Computed values

single Ni atom on freestanding 1H-WS2 monolayer with two adjacent S column vacancies (four S atoms missing)
functional: r²SCAN+rVV10
remark: not checked against measurements
barrier to pass through the sheet from where it lands: 1.87 eV

lone Ti atom on a substrate-free pristine 1T-PtSe2 single layer
functional: r²SCAN+rVV10
remark: not checked against measurements; may not be converged; a trap on the path costs more to leave
barrier to pass through the sheet from where it lands: 0.14 eV

one Sb atom on a free-standing trigonal-prismatic (1H) MoSe2 monolayer missing one Se atom from its upper face
functional: r²SCAN+rVV10
remark: not checked against measurements
barrier to pass through the sheet from where it lands (from above): 6.70 eV
barrier to pass through the sheet from where it lands (from below): 3.48 eV

Ir adatom on free-standing 1H-phase MoS2 monolayer under 6% biaxial tension with a top-face and a bottom-face S vacancy placed as close as possible
functional: rev-vdW-DF2 on r²SCAN+rVV10 geometries
remark: not checked against measurements; assumes that the spin changes freely
barrier to pass through the sheet from where it lands: 0.27 eV

one indium atom on an unsupported, defect-free monolayer of GaS
functional: HSE06+rVV10 on r²SCAN+rVV10 geometries
remark: not checked against measurements
barrier to pass through the sheet from where it lands: 2.82 eV

isolated Cu atom on suspended defect-free single-layer 2H-WSe2, strained 4% biaxially in tension
functional: HSE06+rVV10 on r²SCAN+rVV10 geometries
remark: not checked against measurements
barrier to pass through the sheet from where it lands: 1.19 eV

one Pt atom on free-standing monolayer 1H-WSe2 with two neighbouring empty Se columns
functional: HSE06+rVV10 on r²SCAN+rVV10 geometries
remark: not checked against measurements; leaving the opening costs more
barrier to pass through the sheet from where it lands: 0.84 eV

one Al atom on free-standing monolayer 1H-MoSe2 with two neighbouring empty Se columns
functional: HSE06+rVV10 on r²SCAN+rVV10 geometries
remark: not checked against measurements; a trap on the path costs more to leave; leaving the opening costs more
barrier to pass through the sheet from where it lands: 0.00 eV

single Ti atom on defective monolayer h-BN (divacancy, free-standing)
functional: rev-vdW-DF2 on r²SCAN+rVV10 geometries
remark: not checked against measurements; leaving the opening costs more
barrier to pass through the sheet from where it lands: 0.64 eV

one Cu atom on free-standing monolayer 1H-MoS2 with two neighbouring empty S columns
functional: HSE06+rVV10 on r²SCAN+rVV10 geometries
remark: not checked against measurements; leaving the opening costs more
barrier to pass through the sheet from where it lands: 1.57 eV

lone Rh atom on a substrate-free pristine 1T-HfS2 single layer
functional: rev-vdW-DF2 on r²SCAN+rVV10 geometries
remark: not checked against measurements
barrier to pass through the sheet from where it lands: 2.30 eV

single Na atom on free-standing monolayer 1H-TaS2 with one S of the top layer substituted by O
functional: RPBE on rev-vdW-DF2 geometries
remark: not checked against measurements
barrier to pass through the sheet from where it lands (from above): 4.67 eV
barrier to pass through the sheet from where it lands (from below): 4.56 eV

one Al atom on free-standing monolayer h-BN with a six-atom hole (one ring) whose 6 rim atoms each carry one H
functional: r²SCAN+rVV10
remark: not checked against measurements
barrier to pass through the sheet from where it lands: 1.00 eV

one Ag atom on substrate-free monolayer 1H-MoSe2 with a Mo-centred vacancy including three of its first-shell Se atoms (cut from the top face)
functional: HSE06+rVV10 on r²SCAN+rVV10 geometries
remark: not checked against measurements; leaving the opening costs more
barrier to pass through the sheet from where it lands (from above): 0.14 eV
barrier to pass through the sheet from where it lands (from below): 0.06 eV
barrier to pass through the sheet from its deepest site: 0.34 eV

single Re atom on a freestanding h-BN sheet, one layer thick, with one N atom removed
functional: rev-vdW-DF2 on r²SCAN+rVV10 geometries
remark: not checked against measurements; leaving the opening costs more
barrier to pass through the sheet from where it lands (from above): 3.69 eV
barrier to pass through the sheet from where it lands (from below): 3.68 eV

one Hf atom on free-standing graphene with a six-atom hole (one ring) whose 6 rim atoms each carry one H
functional: RPBE on r²SCAN+rVV10 geometries
remark: not checked against measurements; a trap on the path costs more to leave
barrier to pass through the sheet from where it lands: 0.81 eV